Computed values

[r2SCAN meta-GGA] K3NbO(AsO4)2 (Pnma, no. 62): average electron effective mass = 2.20 m_e
[r2SCAN+rVV10] C12H11Cl2N5O2 (P-1, no. 2): average electron effective mass = 13.00 m_e
[r2SCAN meta-GGA] RbDy(SeO4)2 (P-3, no. 147): average electron effective mass = 0.62 m_e
[r2SCAN+rVV10] Cs4SiS4 (P42/nmc, no. 137): average electron effective mass = 0.66 m_e
[r2SCAN meta-GGA] RhPS (Pca21, no. 29): average electron effective mass = 0.61 m_e
[r2SCAN+rVV10] Ho4RuBr5 (P42/nnm): average electron effective mass = 5.10 m_e
[r2SCAN meta-GGA] Sr2TiGeO6 (Fm-3m, no. 225): average electron effective mass = 2.30 m_e
[r2SCAN+rVV10] Fr2LiAmI6 (Fm-3m, no. 225): average electron effective mass = 2.50 m_e
[r2SCAN+rVV10] Rb2(C6HO4Cl2)2(C6H2O4Cl2)·6H2O (P-1): average electron effective mass = 9.60 m_e
[r2SCAN meta-GGA] RbTl2Rh3F12 (R-3m, no. 166): average electron effective mass = 3.80 m_e
[r2SCAN meta-GGA] Cs2GeP4O13 (P-1, no. 2): average electron effective mass = 0.82 m_e
[r2SCAN meta-GGA] Y2(CN2)NI (Cmmm, no. 65): average electron effective mass = 0.68 m_e
[r2SCAN+rVV10] AlPS4 (C2/m): average electron effective mass = 0.66 m_e
[r2SCAN+rVV10] Ce2USe5 (Pnma, no. 62): average electron effective mass = 1.30 m_e
[r2SCAN+U] PbMn(SO4)2 (P43212, no. 96): average electron effective mass = 3.80 m_e
[r2SCAN+rVV10] Sr2(O2)Br3 (C2/m): average electron effective mass = 29.00 m_e
[r2SCAN meta-GGA] FeB2 (Pnma, no. 62): average electron effective mass = 1.20 m_e
[r2SCAN+rVV10] TlTcH2Br8 (C2/m): average electron effective mass = 3.00 m_e
[r2SCAN meta-GGA] NdMoO4Cl (Pbam): average electron effective mass = 2.50 m_e
[r2SCAN+rVV10] Tl2Tb2HfSe6 (C2/m, no. 12): average electron effective mass = 0.73 m_e
[r2SCAN+rVV10] TcI2Cl2 (Immm, no. 71): average electron effective mass = 3.50 m_e
[r2SCAN+rVV10] TlMgInBr6 (P312): average electron effective mass = 1.10 m_e
[r2SCAN+rVV10] C15H16N4O4 (C2221): average electron effective mass = 4.10 m_e
[r2SCAN+U] Na2CuMnCl6 (P1, no. 1): average electron effective mass = 16.00 m_e